Relaxed structures from a DFT study of interstitial O near the interface of amorphous La2O3 on amorphous SiO2

They can include metastable forms and reference structures, such as a clean host or a free molecule. Learned potentials proposed many of the starting structures, and made any amorphous part.

A periodic cell (La36O125Si35, charge -1, net moment 1 μB), relaxed in r2SCAN:
196
Lattice="11 0 0 0 11 0 0 0 26.0342" pbc="T T T"
O 4.581 5.84 0.022
Si 1.386 3.998 0.071
La 4.935 10.522 0.129
O 5.729 8.171 0.27
La 1.365 0.981 0.442
O 0.955 8.302 0.355
O 7.434 10.898 0.584
O 9.995 0.526 0.789
La 8.744 3.084 0.808
O 2.741 3.424 0.835
O 0.132 3.387 0.887
La 10.346 6.544 0.995
O 3.028 10.588 1.101
La 2.838 7.151 1.422
O 6.113 3.317 1.506
O 8.788 5.004 2.263
O 9.496 8.306 2.517
La 7.255 9.074 2.546
O 5.413 10.687 2.457
La 6.426 5.395 2.747
O 0.907 6.336 2.697
O 1.308 1.132 2.863
O 8.587 2.096 2.867
O 4.059 5.716 2.92
La 10.143 0.146 3.24
O 3.154 8.452 3.284
La 6.348 1.653 3.425
La 2.604 3.914 3.367
La 3.088 10.729 3.52
O 6.447 7.493 4.002
O 3.998 2.283 4.173
La 9.409 3.94 4.403
La 10.909 7.63 4.38
O 8.092 10.166 4.45
O 6.82 4.039 4.473
O 0.613 9.936 4.685
La 4.061 7.189 4.938
O 10.144 1.675 4.991
O 0.839 3.913 4.962
O 3.597 4.947 5.619
O 9.33 6.093 5.614
O 6.497 1.436 5.759
La 1.283 1.637 5.811
O 1.778 7.401 5.944
La 7.649 8.291 6.098
O 3.059 10.807 6.063
La 5.274 3.401 6.165
La 8.637 0.762 6.46
O 5.375 8.064 6.809
La 1.582 5.231 6.86
O 9.901 8.789 6.958
La 1.233 9.47 6.983
O 8.855 3.061 7.484
O 10.973 0.608 7.597
O 7.357 10.191 7.638
La 4.95 10.493 7.554
O 1.721 2.936 7.688
La 8.748 5.564 7.955
O 6.247 4.741 8.071
O 5.023 1.862 8.267
O 10.959 5.32 8.616
O 2.999 9.29 8.589
O 7.831 7.531 8.809
O 3.034 5.447 8.895
La 5.104 6.756 8.879
La 10.694 2.649 9.037
La 7.103 2.713 9.126
La 9.187 9.446 9.119
La 3.304 2.987 9.375
O 4.984 9.191 9.744
O 8.945 1.205 9.916
O 8.558 4.325 10.13
La 1.233 6.046 10.47
O 0.157 8.563 10.533
O 1.22 3.631 10.678
O 2.603 1.133 10.79
La 2.747 9.726 10.905
O 6.036 6.52 11.179
O 3.091 7.338 11.384
O 8.452 9.757 11.441
O 6.523 2.335 11.487
O 4.162 3.755 11.569
La 6.352 8.767 11.634
La 8.023 5.282 12.042
La 8.586 1.106 12.118
Si 5.422 3.106 12.387
O 4.795 10.43 12.423
La 2.02 2.52 12.498
O 10.663 6.213 12.624
La 10.269 8.713 12.658
La 4.25 6.046 12.808
O 0.009 1.456 12.998
O 1.517 9.739 13.082
O 8.829 3.328 13.225
O 6.058 4.356 13.179
O 1.916 4.957 13.241
O 4.653 1.999 13.35
O 8.17 7.568 13.328
Si 4.749 0.398 13.687
Si 0.55 5.579 13.83
O 5.68 7.723 13.895
O 9.511 10.679 14.002
Si 10.594 0.786 14.429
O 3.35 0.185 14.496
Si 2.039 10.216 14.516
O 6.115 0.242 14.586
Si 7.139 7.722 14.576
Si 9.421 3.469 14.707
O 10.679 4.516 14.711
O 0.94 6.82 14.886
O 0.875 0.129 15.224
O 9.944 2.036 15.292
O 3.515 6.371 15.414
O 2.478 8.902 15.375
O 7.403 9.095 15.428
O 8.232 4.029 15.688
O 7.433 6.543 15.663
Si 2.204 7.362 15.728
Si 6.743 10.483 15.882
O 5.622 4.763 16.178
Si 7.23 5.109 16.344
Si 4.226 5.443 16.597
O 7.832 0.411 16.652
O 5.511 10.23 16.908
O 3.1 4.341 16.971
O 2.069 7.329 17.349
O 0.978 2.912 17.734
O 4.478 6.446 17.846
O 7.588 5.163 17.942
Si 8.292 1.161 18.003
O 9.9 1.349 18.11
O 7.567 2.599 18.184
Si 2.375 3.574 18.194
Si 3.321 7.461 18.388
Si 5.194 9.897 18.447
O 3.898 8.947 18.498
O 3.412 2.425 18.648
Si 10.755 2.571 18.745
O 9.763 3.85 18.89
Si 8.14 3.957 18.873
O 6.499 9.167 19.12
O 4.835 0.262 19.246
O 7.856 0.349 19.317
O 1.949 4.58 19.404
Si 3.787 1.351 19.795
O 2.854 6.99 19.835
Si 7.601 9.947 20.033
O 0.371 2.207 20.208
O 2.452 0.588 20.296
O 9.048 9.241 20.265
O 7.641 4.107 20.404
Si 2.521 5.582 20.54
O 4.45 2.214 21
O 3.886 4.875 21.036
Si 1.112 1.06 21.094
O 0.333 8.244 21.232
O 0.067 10.842 21.167
Si 10.267 9.456 21.343
O 6.852 10.232 21.427
Si 4.429 3.596 21.845
O 1.525 5.982 21.764
Si 7.481 3.872 21.992
Si 1.356 7.537 22.282
O 2.875 8.159 22.257
O 5.902 3.934 22.369
O 1.625 1.633 22.519
O 8.028 2.409 22.463
O 8.191 5.045 22.825
O 9.56 9.492 22.779
Si 6.31 10.176 22.917
O 4.759 9.761 23.085
O 3.502 3.424 23.156
Si 3.88 8.447 23.476
O 6.373 0.639 23.603
Si 2.461 2.291 23.756
O 4.91 7.262 23.835
O 0.843 7.827 23.781
O 7.179 9.115 23.768
Si 7.581 1.721 23.881
O 8.992 7.201 23.98
Si 8.761 8.777 23.963
Si 8.336 5.742 24.286
O 8.815 0.892 24.539
O 1.383 3.113 24.664
O 0.974 10.42 24.718
O 3.377 1.427 24.763
O 3.054 8.757 24.847
O 7.04 2.804 24.909
O 6.88 6.022 24.983
Si 1.345 8.911 24.964
O 9.239 4.993 25.341
Si 5.544 6.899 25.317
O 9.206 9.372 25.393
La 4.88 3.558 25.706
Si 8.859 10.905 25.877
O 1.403 5.576 25.976

A periodic cell (La36O125Si35, charge +2), relaxed in r2SCAN:
196
Lattice="11 0 0 0 11 0 0 0 26.0342" pbc="T T T"
O 5.801 8.155 0.218
O 4.747 5.774 0.254
La 1.361 0.859 0.387
O 0.923 8.161 0.357
O 7.441 10.894 0.556
O 2.788 3.329 0.712
O 10.001 0.433 0.812
La 8.761 2.974 0.785
O 0.203 3.365 0.909
La 10.336 6.364 0.857
O 3.027 10.461 1.059
La 2.819 7.077 1.358
O 6.059 3.133 1.475
O 8.736 4.892 2.214
La 7.326 8.957 2.247
O 5.388 10.579 2.396
O 0.985 6.059 2.497
O 9.506 8.115 2.536
La 6.308 5.224 2.644
O 1.382 0.979 2.923
O 8.653 2.009 2.908
La 2.298 3.921 3.105
O 3.945 5.621 3.136
La 10.164 0.092 3.29
O 2.684 8.363 3.331
La 6.508 1.444 3.381
La 3.179 10.601 3.404
O 6.373 7.415 3.738
La 0.17 7.442 4.193
O 8.004 10.26 4.189
O 6.812 3.852 4.408
La 9.358 3.962 4.431
O 3.481 2.624 4.651
O 0.831 4.144 4.944
La 4.128 7.29 4.909
O 10.295 1.726 5.018
O 0.073 9.648 5.018
O 9.246 6.178 5.532
La 7.821 8.173 5.621
O 6.263 1.176 5.71
La 1.481 1.795 5.722
O 1.746 7.424 6.041
O 2.941 10.722 5.986
La 5.261 3.468 6.124
La 8.666 0.815 6.384
O 4.029 5.539 6.414
O 5.656 8.264 6.581
La 1.659 5.263 6.962
La 1.288 9.488 6.983
O 8.829 2.971 7.393
La 5.151 10.713 7.351
O 1.621 2.909 7.743
O 10.649 0.121 7.764
O 8.784 8.168 7.755
O 6.384 4.789 8.018
La 8.717 5.772 8.043
O 7.37 0.098 8.221
O 4.935 2.007 8.152
La 4.949 6.615 8.491
O 10.974 5.448 8.617
O 3.403 9.102 8.685
La 7.134 2.587 9.081
O 2.965 5.428 9.064
La 10.604 2.849 9.176
La 9.272 9.932 9.291
La 3.245 2.949 9.453
O 4.657 9.235 9.473
O 8.699 4.318 10.03
O 7.17 7.087 10.023
O 9.119 1.341 10.219
La 1.246 6.07 10.568
O 0.245 8.796 10.635
O 2.537 1.144 10.845
O 1.168 3.693 10.752
O 6.133 6.407 10.857
La 2.577 9.759 11.005
O 6.509 2.477 11.434
O 3.131 7.412 11.498
O 8.328 9.839 11.527
O 4.077 3.812 11.61
La 6.282 8.768 11.605
La 8.106 5.263 11.98
La 8.491 1.166 12.33
Si 5.399 3.205 12.358
O 4.847 10.515 12.35
La 1.984 2.551 12.593
O 10.628 6.261 12.663
La 10.201 8.769 12.752
La 4.115 6.048 12.95
O 0.005 1.499 13.078
O 6.037 4.497 13.089
O 8.85 3.406 13.248
O 8.093 7.532 13.249
O 1.47 9.75 13.161
O 4.702 2.064 13.339
O 1.867 5.015 13.282
Si 4.774 0.454 13.648
O 5.637 7.715 13.781
Si 0.504 5.646 13.892
O 9.55 10.691 14.091
O 3.354 0.223 14.414
Si 10.612 0.828 14.512
Si 7.083 7.697 14.521
O 6.12 0.271 14.568
Si 2.046 10.259 14.571
Si 9.402 3.524 14.757
O 10.655 4.577 14.777
O 0.912 6.906 14.906
O 0.918 0.207 15.288
O 9.898 2.076 15.325
O 7.359 9.092 15.315
O 3.469 6.404 15.445
O 2.493 8.955 15.434
O 7.342 6.547 15.635
O 8.171 4.052 15.679
Si 2.174 7.42 15.784
Si 6.701 10.454 15.863
O 5.554 4.765 16.151
Si 7.158 5.115 16.347
Si 4.164 5.429 16.619
O 7.782 0.334 16.687
O 5.444 10.142 16.836
O 3.028 4.326 16.938
O 2.031 7.347 17.393
O 0.929 2.883 17.723
O 7.522 5.131 17.939
O 4.424 6.404 17.879
Si 8.254 1.111 18.025
O 9.862 1.307 18.093
O 7.52 2.55 18.162
Si 2.333 3.535 18.172
Si 3.288 7.437 18.437
Si 5.178 9.858 18.404
O 3.888 8.912 18.539
O 3.392 2.396 18.597
Si 10.71 2.529 18.737
O 9.707 3.803 18.89
Si 8.084 3.91 18.856
O 6.512 9.146 19.035
O 4.84 0.245 19.174
O 7.856 0.321 19.37
O 1.937 4.528 19.4
Si 3.767 1.307 19.729
O 2.823 6.942 19.875
Si 7.583 9.885 20.013
O 2.432 0.528 20.211
O 0.339 2.145 20.192
O 9.018 9.166 20.279
O 7.565 4.039 20.387
Si 2.501 5.513 20.547
Si 1.096 0.974 21.028
O 4.412 2.151 20.966
O 3.866 4.815 21.061
O 0.052 10.759 21.135
O 0.339 8.167 21.226
Si 10.262 9.372 21.326
O 6.773 10.091 21.398
Si 4.404 3.514 21.83
O 1.502 5.89 21.778
Si 7.444 3.789 21.969
Si 1.345 7.445 22.274
O 2.877 8.05 22.301
O 8.012 2.331 22.442
O 5.873 3.827 22.404
O 1.636 1.498 22.47
O 8.16 4.975 22.794
O 9.594 9.38 22.794
Si 6.327 10.017 22.911
O 3.488 3.312 23.161
O 4.787 9.605 23.214
Si 3.87 8.292 23.53
O 6.439 0.475 23.618
Si 2.454 2.149 23.703
O 7.206 8.924 23.714
Si 7.609 1.614 23.849
O 0.82 7.731 23.779
O 4.845 7.067 23.93
Si 8.79 8.657 23.963
O 9.054 7.082 24.088
Si 8.349 5.62 24.26
O 8.878 0.841 24.526
O 1.34 2.929 24.628
O 3.369 1.284 24.725
O 0.95 10.301 24.757
O 7.051 2.675 24.904
O 3.029 8.624 24.895
O 6.91 5.908 25.001
Si 1.322 8.784 24.963
O 9.248 4.809 25.286
Si 5.601 6.811 25.37
O 9.163 9.296 25.408
La 4.928 3.491 25.584
O 1.468 5.471 25.826
Si 8.878 10.851 25.851
Si 1.417 3.894 25.994
La 4.914 10.502 26.028

A periodic cell (La36O125Si35), relaxed in r2SCAN:
196
Lattice="11 0 0 0 11 0 0 0 26.0342" pbc="T T T"
O 4.668 5.791 0.2
O 5.729 8.166 0.178
O 0.885 8.166 0.307
La 1.285 0.836 0.401
O 7.376 10.878 0.477
O 2.75 3.301 0.731
O 9.929 0.415 0.827
La 8.718 2.988 0.837
O 0.161 3.334 0.881
La 10.297 6.388 0.892
O 2.949 10.399 1.001
La 2.786 7.145 1.377
O 6.076 3.202 1.483
La 7.247 8.974 2.231
O 8.736 4.887 2.253
O 5.329 10.64 2.305
O 0.964 6.09 2.48
O 9.423 8.084 2.472
La 6.317 5.282 2.72
O 1.274 0.888 2.852
O 8.622 2.021 2.938
La 2.305 3.999 3.12
O 3.925 5.683 3.112
La 10.072 0.047 3.338
O 2.643 8.395 3.33
La 6.46 1.448 3.43
La 3.144 10.632 3.367
O 6.35 7.469 3.781
O 7.826 10.348 4.038
La 0.09 7.373 4.264
O 6.798 3.936 4.442
La 9.321 3.921 4.497
O 3.49 2.632 4.594
O 0.799 4.215 4.923
O 10.294 1.689 5.022
La 4.102 7.357 4.966
O 10.359 9.414 5.171
O 9.216 6.213 5.517
La 7.913 8.263 5.631
O 6.377 1.345 5.709
La 1.482 1.841 5.72
O 2.54 10.713 5.688
O 1.716 7.441 6.025
La 5.278 3.454 6.184
La 8.624 0.804 6.415
O 4.053 5.567 6.396
O 5.565 8.337 6.655
La 1.71 5.293 6.989
La 1.135 9.534 7.054
O 8.857 2.993 7.367
O 1.661 2.94 7.741
O 10.571 0.241 7.831
O 8.697 8.146 7.797
La 5.068 10.47 7.793
O 6.418 4.777 8.047
La 8.729 5.751 8.078
O 4.971 2.002 8.226
O 7.376 0.111 8.302
O -0.001 5.464 8.597
La 5.036 6.636 8.581
O 2.808 9.96 8.553
La 7.154 2.562 9.107
O 3.001 5.47 9.059
La 10.626 2.806 9.161
La 9.26 9.93 9.328
La 3.265 2.942 9.475
O 5.146 9.01 9.682
O 8.763 4.273 10.037
O 7.327 6.933 10.126
O 9.141 1.335 10.26
La 1.236 6.096 10.557
O 0.192 8.628 10.599
O 1.187 3.674 10.755
La 2.785 9.765 10.819
O 2.669 1.194 10.936
O 6.21 6.308 10.891
O 3.145 7.367 11.446
O 6.565 2.491 11.469
O 4.142 3.83 11.621
La 6.356 8.752 11.56
O 8.456 9.839 11.562
La 8.164 5.233 11.993
O 4.951 10.55 12.332
La 8.522 1.133 12.36
Si 5.45 3.216 12.387
La 2.02 2.542 12.607
O 10.681 6.203 12.668
La 10.291 8.739 12.724
La 4.17 6.055 12.897
O 0.021 1.494 13.087
O 6.085 4.49 13.146
O 1.546 9.765 13.087
O 8.885 3.376 13.296
O 1.935 4.992 13.322
O 8.2 7.475 13.318
O 4.75 2.08 13.371
Si 4.838 0.463 13.632
O 5.695 7.664 13.806
Si 0.559 5.609 13.899
O 9.6 10.666 14.134
O 3.434 0.195 14.412
Si 10.663 0.806 14.518
Si 7.141 7.67 14.53
Si 2.11 10.245 14.5
O 6.186 0.286 14.568
Si 9.46 3.497 14.788
O 10.716 4.546 14.804
O 0.946 6.885 14.906
O 0.997 0.193 15.257
O 7.386 9.073 15.336
O 9.965 2.052 15.365
O 3.516 6.386 15.436
O 2.541 8.934 15.379
O 8.242 4.04 15.732
O 7.377 6.542 15.685
Si 2.221 7.409 15.749
Si 6.736 10.444 15.85
O 5.6 4.731 16.175
Si 7.203 5.102 16.361
Si 4.205 5.409 16.6
O 7.806 0.313 16.71
O 5.457 10.155 16.815
O 3.063 4.307 16.924
O 2.069 7.35 17.364
O 0.951 2.86 17.71
O 4.451 6.38 17.871
Si 8.273 1.104 18.032
O 7.55 5.129 17.963
O 9.883 1.287 18.116
Si 2.353 3.524 18.149
O 7.549 2.547 18.166
Si 3.318 7.422 18.411
Si 5.196 9.858 18.374
O 3.92 8.896 18.527
O 3.401 2.384 18.599
Si 10.737 2.517 18.733
O 9.74 3.794 18.887
Si 8.115 3.905 18.86
O 6.537 9.152 18.997
O 4.847 0.233 19.164
O 7.86 0.338 19.388
O 1.939 4.527 19.364
Si 3.775 1.291 19.726
O 2.84 6.93 19.847
Si 7.589 9.886 19.995
O 2.441 0.508 20.208
O 0.369 2.142 20.189
O 9.028 9.17 20.24
O 7.607 4.035 20.391
Si 2.501 5.505 20.518
Si 1.11 0.965 21.03
O 4.416 2.134 20.964
O 3.849 4.79 21.045
O 0.055 10.755 21.128
O 0.327 8.162 21.183
Si 10.257 9.369 21.304
O 6.77 10.059 21.373
O 1.488 5.888 21.735
Si 4.399 3.5 21.827
Si 7.448 3.79 21.971
Si 1.33 7.443 22.237
O 2.856 8.055 22.249
O 8.01 2.334 22.444
O 5.871 3.835 22.367
O 1.647 1.489 22.467
O 8.149 4.978 22.8
O 9.566 9.364 22.757
Si 6.309 10.019 22.886
O 4.763 9.613 23.148
O 3.489 3.3 23.156
Si 3.845 8.305 23.483
O 6.42 0.485 23.565
Si 2.451 2.144 23.714
O 0.798 7.729 23.733
O 7.182 8.932 23.697
Si 7.586 1.615 23.848
O 4.819 7.08 23.875
Si 8.766 8.658 23.944
O 9.021 7.083 24.061
Si 8.311 5.629 24.271
O 8.859 0.835 24.504
O 1.334 2.929 24.617
O 3.361 1.274 24.727
O 0.904 10.303 24.7
O 2.995 8.639 24.834
O 7.012 2.668 24.896
Si 1.29 8.792 24.922
O 6.861 5.927 24.977
O 9.192 4.826 25.31
Si 5.54 6.819 25.337
O 9.15 9.299 25.376
La 4.904 3.504 25.651
O 1.445 5.456 25.828
Si 8.833 10.846 25.833
Si 1.389 3.884 26.002
La 4.855 10.517 26.006

A periodic cell (La36O125Si35, net moment 2 μB), relaxed in r2SCAN:
196
Lattice="11 0 0 0 11 0 0 0 26.0342" pbc="T T T"
O 4.623 5.774 0.049
Si 1.389 3.905 0.062
La 4.895 10.481 0.071
O 5.735 8.127 0.261
O 0.954 8.2 0.355
La 1.33 0.889 0.476
O 7.404 10.854 0.554
O 9.967 0.441 0.824
La 8.733 2.994 0.797
O 2.745 3.342 0.832
O 0.134 3.312 0.895
La 10.351 6.426 0.928
O 3.017 10.503 1.119
La 2.837 7.041 1.405
O 6.117 3.225 1.514
O 8.79 4.958 2.229
La 7.242 8.971 2.405
O 5.393 10.569 2.441
O 0.941 6.138 2.613
O 9.513 8.284 2.573
La 6.439 5.29 2.736
O 1.288 0.942 2.948
O 8.603 2.013 2.861
O 4.085 5.672 2.938
La 10.06 0.03 3.3
La 2.653 3.791 3.342
La 6.373 1.512 3.443
O 2.879 8.326 3.373
La 3.131 10.639 3.502
O 6.438 7.449 3.948
O 4.05 2.18 4.125
La 0.109 7.526 4.256
O 7.923 10.24 4.343
La 9.508 3.878 4.359
O 6.886 3.964 4.5
O 0.918 3.641 4.89
La 4.056 7.106 4.939
O 0.391 9.803 4.923
O 10.064 1.581 5.077
O 3.535 4.875 5.611
O 9.947 5.806 5.646
O 6.308 1.314 5.826
La 1.194 1.472 5.859
O 1.821 7.328 6.019
La 7.559 8.511 5.965
La 5.283 3.437 6.15
O 2.967 10.728 6.125
La 8.489 0.99 6.576
La 1.384 5.122 6.742
O 5.392 8.153 6.761
La 1.286 9.323 7.073
O 8.759 3.197 7.466
O 9.38 8.121 7.455
La 4.961 10.585 7.531
O 7.402 10.2 7.648
O 10.723 0.171 7.713
O 1.484 2.834 7.732
La 8.813 5.825 7.968
O 6.205 4.966 8.054
O 4.969 1.984 8.248
O 10.912 5.341 8.639
O 3.099 9.155 8.614
O 2.892 5.45 8.827
La 4.755 6.862 8.907
La 10.539 2.874 9.188
La 7.004 2.988 9.163
La 9.348 9.745 9.163
La 3.18 3.004 9.345
O 5.027 9.306 9.701
O 8.833 1.355 9.889
O 8.658 4.387 10.091
O 8.043 7.381 10.116
La 1.222 6.128 10.459
O 0.29 8.757 10.508
O 1.176 3.716 10.717
O 2.589 1.193 10.802
La 2.768 9.804 10.909
O 6.023 6.579 11.024
O 3.192 7.332 11.181
O 8.536 9.967 11.45
O 6.523 2.455 11.473
O 4.147 3.836 11.502
La 6.486 8.839 11.562
La 8.087 5.484 11.956
La 8.543 1.246 12.145
Si 5.41 3.225 12.349
O 4.885 10.532 12.378
La 2.034 2.607 12.529
O 10.703 6.338 12.607
La 10.287 8.838 12.647
La 4.262 6.134 12.793
O 0.028 1.517 12.948
O 6.039 4.502 13.107
O 1.581 9.74 13.085
O 8.873 3.484 13.174
O 1.955 5.086 13.2
O 4.662 2.106 13.319
O 8.21 7.68 13.332
Si 4.792 0.496 13.643
Si 0.588 5.696 13.813
O 5.716 7.773 13.803
O 9.53 10.762 14.005
O 3.384 0.257 14.432
Si 10.619 0.872 14.397
Si 2.085 10.278 14.508
O 6.139 0.37 14.577
Si 7.145 7.8 14.556
Si 9.456 3.586 14.663
O 10.737 4.609 14.679
O 0.984 6.923 14.874
O 0.917 0.221 15.172
O 9.967 2.138 15.232
O 3.548 6.439 15.409
O 2.523 8.99 15.408
O 7.367 9.178 15.395
O 8.272 4.133 15.652
O 7.413 6.626 15.653
Si 2.244 7.442 15.74
Si 6.725 10.566 15.869
O 5.644 4.808 16.152
Si 7.246 5.18 16.329
Si 4.245 5.476 16.581
O 7.827 0.442 16.674
O 3.115 4.368 16.932
O 5.471 10.297 16.864
O 2.098 7.371 17.356
O 0.989 2.938 17.721
O 4.496 6.454 17.848
O 7.606 5.205 17.929
Si 8.301 1.197 18.015
O 9.911 1.384 18.094
O 7.577 2.638 18.162
Si 2.396 3.595 18.161
Si 3.35 7.477 18.401
Si 5.206 9.935 18.409
O 3.934 8.96 18.504
O 3.432 2.446 18.616
Si 10.768 2.601 18.738
O 9.774 3.881 18.888
Si 8.15 3.991 18.858
O 6.543 9.221 19.032
O 4.851 0.286 19.23
O 7.884 0.404 19.353
O 1.982 4.599 19.375
Si 3.784 1.363 19.761
O 2.892 6.993 19.847
Si 7.613 9.97 20.005
O 2.443 0.591 20.237
O 0.38 2.223 20.202
O 9.053 9.254 20.25
O 7.638 4.104 20.391
Si 2.53 5.582 20.534
O 4.423 2.207 20.993
Si 1.118 1.054 21.062
O 3.863 4.862 21.089
O 0.346 8.251 21.218
O 0.062 10.846 21.154
Si 10.272 9.455 21.326
O 6.822 10.175 21.394
O 1.506 5.974 21.737
Si 4.419 3.569 21.863
Si 7.478 3.842 21.974
Si 1.351 7.522 22.265
O 2.876 8.13 22.265
O 5.903 3.899 22.368
O 1.656 1.576 22.501
O 8.03 2.38 22.453
O 8.191 5.014 22.81
O 9.575 9.456 22.773
Si 6.323 10.111 22.898
O 4.774 9.705 23.126
O 3.525 3.352 23.198
Si 3.882 8.389 23.485
O 6.409 0.57 23.591
O 7.193 9.029 23.724
Si 2.475 2.203 23.76
O 4.896 7.191 23.848
O 0.839 7.79 23.772
Si 7.593 1.677 23.864
Si 8.777 8.721 23.945
O 9.035 7.146 24.002
Si 8.351 5.69 24.271
O 8.833 0.874 24.555
O 1.379 2.997 24.676
O 3.384 1.33 24.774
O 0.964 10.355 24.766
O 7.032 2.748 24.9
O 3.053 8.7 24.859
O 6.907 5.989 24.985
Si 1.343 8.841 24.973
O 9.244 4.91 25.319
Si 5.559 6.842 25.317
O 9.184 9.324 25.386
La 4.891 3.488 25.694
O 1.412 5.482 25.93
Si 8.845 10.857 25.871

A periodic cell (La36O125Si35, charge -2), relaxed in r2SCAN:
196
Lattice="11 0 0 0 11 0 0 0 26.0342" pbc="T T T"
Si 1.379 4.018 0.061
La 4.928 10.531 0.139
O 5.707 8.172 0.247
O 0.954 8.326 0.34
La 1.364 1.002 0.443
O 7.436 10.898 0.584
O 9.998 0.541 0.765
La 8.739 3.119 0.808
O 2.732 3.441 0.822
O 0.125 3.401 0.867
La 10.336 6.574 1.002
O 3.009 10.585 1.076
La 2.837 7.163 1.414
O 6.126 3.346 1.506
O 8.793 5.029 2.26
O 5.396 10.714 2.432
O 9.458 8.307 2.503
La 7.227 9.085 2.568
O 0.9 6.377 2.687
O 1.323 1.18 2.837
O 8.6 2.139 2.845
La 6.434 5.422 2.777
O 4.057 5.721 2.887
La 10.138 0.162 3.22
O 3.194 8.463 3.255
La 6.378 1.651 3.445
La 2.621 3.915 3.372
La 3.075 10.737 3.521
O 6.414 7.514 4.046
O 4.025 2.286 4.167
La 9.407 3.925 4.411
La 10.877 7.645 4.383
O 8.043 10.257 4.374
O 6.821 4.092 4.483
O 0.595 9.93 4.578
La 4.023 7.201 4.945
O 10.146 1.683 4.97
O 0.838 3.927 4.952
O 3.588 4.942 5.576
O 9.337 6.094 5.632
O 6.616 1.557 5.732
La 1.296 1.663 5.795
O 1.741 7.408 5.939
O 3.054 10.797 5.993
La 5.266 3.391 6.174
La 7.559 8.301 6.161
La 8.675 0.694 6.462
La 1.594 5.237 6.864
O 5.257 8.067 6.859
O 9.771 8.962 6.906
La 1.184 9.521 6.968
O 10.988 0.678 7.539
O 8.877 3.027 7.482
O 7.263 10.213 7.648
O 1.759 2.944 7.676
La 4.809 10.415 7.688
La 8.739 5.469 7.917
O 6.259 4.673 8.085
O 5.011 1.845 8.257
O 10.955 5.26 8.595
O 7.763 7.474 8.607
O 2.717 9.679 8.645
O 3.036 5.459 8.884
La 5.17 6.753 8.943
La 10.715 2.634 9.02
La 7.107 2.633 9.101
La 9.086 9.386 9.125
La 3.325 3.007 9.384
O 8.967 1.149 9.892
O 5.141 9.091 9.857
O 8.565 4.264 10.133
La 1.2 6.038 10.46
O 10.911 8.316 10.494
O 1.228 3.619 10.687
O 2.71 1.18 10.845
La 2.915 9.741 10.849
O 6.099 6.487 11.209
O 3.086 7.296 11.373
O 6.532 2.322 11.494
O 8.467 9.752 11.462
O 4.191 3.77 11.587
La 6.369 8.771 11.717
La 8.05 5.246 12.039
La 8.613 1.094 12.097
Si 5.447 3.108 12.4
La 2.042 2.51 12.51
O 4.85 10.465 12.452
La 10.267 8.664 12.643
O 10.672 6.156 12.651
La 4.262 6.029 12.795
O 0.016 1.443 13.005
O 1.519 9.728 13.026
O 6.091 4.346 13.201
O 8.843 3.303 13.253
O 1.94 4.928 13.292
O 4.671 2.024 13.387
O 8.201 7.531 13.383
Si 4.755 0.425 13.712
Si 0.563 5.544 13.857
O 5.691 7.665 13.958
O 9.491 10.673 13.996
Si 10.59 0.761 14.424
O 3.33 0.195 14.472
Si 2.036 10.196 14.461
O 6.098 0.259 14.642
Si 7.157 7.691 14.614
Si 9.435 3.443 14.73
O 10.695 4.487 14.752
O 0.941 6.801 14.903
O 0.865 0.074 15.206
O 9.959 2.008 15.314
O 2.505 8.884 15.316
O 3.523 6.356 15.418
O 7.403 9.087 15.442
O 8.246 4.008 15.716
O 7.466 6.54 15.726
Si 2.218 7.358 15.71
Si 6.745 10.471 15.901
O 5.636 4.757 16.199
Si 7.246 5.093 16.366
Si 4.24 5.443 16.601
O 7.845 0.392 16.667
O 5.522 10.212 16.939
O 3.115 4.344 16.993
O 2.082 7.36 17.334
O 0.99 2.902 17.737
O 4.484 6.457 17.846
Si 8.308 1.148 18.007
O 7.596 5.147 17.967
O 9.916 1.335 18.12
O 7.582 2.584 18.193
Si 2.386 3.563 18.202
Si 3.322 7.467 18.384
O 3.902 8.949 18.535
Si 5.203 9.889 18.476
O 3.421 2.408 18.647
Si 10.769 2.559 18.749
O 9.776 3.837 18.899
Si 8.152 3.94 18.885
O 6.503 9.155 19.152
O 4.854 0.26 19.27
O 7.869 0.34 19.322
O 1.952 4.554 19.421
Si 3.799 1.348 19.805
O 2.831 6.979 19.818
Si 7.613 9.945 20.046
O 0.384 2.195 20.21
O 2.468 0.582 20.307
O 9.057 9.233 20.264
O 7.651 4.093 20.411
Si 2.522 5.576 20.541
O 4.458 2.227 21
O 3.9 4.89 21.029
Si 1.125 1.052 21.101
O 0.325 8.23 21.228
O 0.084 10.83 21.166
Si 10.272 9.451 21.346
O 6.879 10.257 21.438
Si 4.434 3.609 21.845
O 1.529 5.977 21.766
Si 7.485 3.868 22
O 2.868 8.164 22.235
Si 1.355 7.534 22.279
O 5.906 3.944 22.37
O 1.631 1.637 22.52
O 8.023 2.402 22.462
O 8.2 5.042 22.822
O 9.554 9.505 22.774
Si 6.302 10.196 22.916
O 4.751 9.774 23.035
O 3.495 3.441 23.144
Si 3.877 8.463 23.45
O 6.347 0.658 23.601
Si 2.463 2.307 23.756
O 4.915 7.285 23.798
O 0.843 7.836 23.774
O 7.169 9.141 23.774
Si 7.571 1.722 23.884
O 8.97 7.217 23.942
Si 8.752 8.793 23.959
Si 8.328 5.758 24.276
O 8.799 0.876 24.521
O 1.38 3.133 24.65
O 0.975 10.437 24.689
O 3.382 1.447 24.759
O 3.054 8.773 24.818
O 7.042 2.816 24.904
O 6.866 6.031 24.959
Si 1.346 8.931 24.951
O 9.236 5.028 25.335
Si 5.526 6.907 25.288
O 9.207 9.373 25.389
La 4.881 3.569 25.732
Si 8.857 10.908 25.874
O 1.392 5.595 25.962
O 4.544 5.849 25.997
